First-principles data

intermediate in the aqueous cleavage of the B-O bond of BF2-OSi(OH)3 (a cluster model of borosilicate glass) by F⁻, 3 further explicit waters, etchant at 1 mol/L, associative path; at this point: adduct | ωB97M-V/SMD//B3LYP-D4 | B-O Wiberg bond order (bond to the leaving group): 0.80 | intrinsic atomic orbital charge on the central B: 1.02 e | intrinsic atomic orbital charge on the leaving O: -0.93 e
the second transition state in the aqueous cleavage of the B-O bond of B(OH)2-OSi(OH)3 (a cluster model of borosilicate glass) by H3PO4, no further explicit waters, etchant at 1 mol/L, associative path; at this point: B-O breaks | ωB97M-V/SMD//B3LYP-D4 | B-O Wiberg bond order (bond to the leaving group): 0.38 | intrinsic atomic orbital charge on the central B: 0.92 e | intrinsic atomic orbital charge on the leaving O: -0.78 e